First-principles data

DFT-r2SCAN run on a-In–Ga–Zn–O with cation ratio In:Ga:Zn = 1:3:6, interstitial H (charge -1; with two electrons trapped on metals) (remark: not checked against measurements; a learned potential made the glass; without the cell's charged background, about 0.2 eV higher per unit of positive charge; with the core hole its sign may differ; some sites may ionize in a larger cell; some sites include a lasting rearrangement of the glass; most sites are probably less stable than at charge +1) finished: initial-state ΔE_B(O 1s) (mean for non-hydroxyl O within 4 Å of the defect, referenced to the same atoms in the defect-free cell, averaged over 32 sites) = -0.09 eV, defect-induced change in the average initial-state 1s binding energy of the same non-hydroxyl oxygen atoms within 4 Å of the defect (minimum across 32 sites) = -0.34 eV, initial-state O 1s binding energy shift (averaged over non-hydroxyl O within 4 Å of the defect, relative to the same atoms in the defect-free structure, maximum of 32 sites) = 0.17 eV
DFT-r2SCAN run on a-In–Ga–Zn–O with cation ratio In:Ga:Zn = 1:2:1, O atom (bonded to 2 In and 1 Ga; 3.29 Å from the defect) at interstitial H (charge -1; as H on metal; nearest metals Ga at 1.7 Å, In at 2.1 Å, Zn at 3.5 Å, Ga at 3.6 Å and Ga at 3.8 Å) (remark: not checked against measurements; a learned potential made the glass; usually not the lowest form at this charge; includes a lasting rearrangement of the glass; without the cell's charged background, about 0.2 eV higher per unit of positive charge; with the core hole its sign may differ) finished: initial-state ΔBE(O 1s) vs. the O mean in the defect-free film = -0.05 eV, initial-state O 1s core-level binding energy shift relative to the same atom in the defect-free structure = 0.23 eV